DFT results

VZrCN (P4/nmm, No. 129), fixed VTiCN cell
functional: PBEsol+DMFT
largest persistent d-electron local moment in the paramagnet: 0.163 μB
max. instantaneous d moment: 1.739 μB
quasiparticle mass enhancement: 1.162

SrRu2O6 (P-31m)
functional: PBEsol+DMFT
largest persistent d-electron local moment in the paramagnet: 0.794 μB
max. instantaneous d moment: 1.859 μB
quasiparticle mass enhancement: 1.932

Sr2CoZnO2Se2 (P3m1, No. 156), uniaxial strain ∥ [11-20]: -1%
functional: PBEsol+DMFT
remark: not the ground state
largest persistent d-electron local moment in the paramagnet: 2.837 μB
max. instantaneous d moment: 2.870 μB

CsCl-type cobalt monosilicide
functional: PBEsol+DMFT
largest persistent d-electron local moment in the paramagnet: 0.263 μB
max. instantaneous d moment: 1.314 μB
quasiparticle mass enhancement: 1.445